DFT results

With harmonic transition-state theory on optB88-vdW//rev-vdW-DF2, we obtain for the surface reaction between MoO2F2* and AlH2* giving AlH2F* and MoO2F* on molybdenum (110) (remark: the same calculation in rev-vdW-DF2 missed its lab check on barriers; a lower path, on which other bonds change too, may exist) a base-10 logarithm of the per-site forward rate constant in s⁻¹ at 200 °C and unit coverages of 7.3, a base-10 logarithm of the per-site forward rate constant in s⁻¹ at 300 °C and unit coverages of 8.1, a base-10 logarithm of the per-site forward rate constant in s⁻¹ at 400 °C and unit coverages of 8.8 and a base-10 logarithm of the per-site reverse rate constant in s⁻¹ at 300 °C and unit coverages of -1.3.
Calculations on the reaction CH3CC* → CH2CC* + H* on Ru(10-11) with harmonic transition-state theory on r2SCAN+rVV10//rev-vdW-DF2 (remark: the same calculation in rev-vdW-DF2 missed its lab check on barriers) yield a decadic logarithm of the forward rate coefficient in s⁻¹ at 200 °C of 7.2, a decadic logarithm of the forward rate coefficient in s⁻¹ at 300 °C of 8.1, a decadic logarithm of the forward rate coefficient in s⁻¹ at 400 °C of 8.8 and a base-10 logarithm of the per-site reverse rate constant in s⁻¹ at 300 °C and unit coverages of 6.1.